compound & case & method & remark & E$_{ads}$ − E$_{ads}$(clean surface), positive if weaker [eV] \\
\hline
RhCl(PF₃)₂ on Rh(211) with 7.3 preadsorbed CO per nm² & simulation cell of 1.78 nm² in the surface plane & RPBE//rev-vdW-DF2 & the same calculation in rev-vdW-DF2 missed its lab check on clean surfaces; it may split as it lands; a bond is so stretched that an adsorbate may be little more than its pieces; an adsorbed state may be short-lived & 1.98 \\
HCO on ethylbenzene-modified Ru(10$\bar{1}$5) (1.8 ethylbenzene molecules nm⁻²) & 1.69 nm² cell, PhEt: ethylbenzene & r2SCAN+rVV10//rev-vdW-DF2 & the same calculation in rev-vdW-DF2 missed its lab check on clean surfaces; the clean surface's cell may differ in width & 0.29 \\
SiH$_2$I$_2$* on Si-terminated Mo$_3$Si(110) precovered by CO* at 3.0 nm⁻² & cell cross-section 1.35 nm^2 & optB88-vdW//rev-vdW-DF2 & the same calculation in rev-vdW-DF2 missed its lab check on clean surfaces; it may split as it lands; an adsorbed state may be short-lived & 0.05 \\
MoH2(EtCp)2 adsorbed on Mo(110) precovered with 9.1 H per nm² & cell cross-section 1.75 nm^2 & optB88-vdW//rev-vdW-DF2 & the same calculation in rev-vdW-DF2 missed its lab check on clean surfaces; an adsorbate's ring lies on the surface, and has nearly left its metal; it may split as it lands & 0.36 \\
CH3CH2I adsorbed on Ir(111) precovered with 1.9 (Cp) per nm² & 1.61 nm² cell & rev-vdW-DF2 & this method missed its lab check on clean surfaces; the layer has a lower arrangement that the search missed; the clean surface's cell may differ in width & 0.24 \\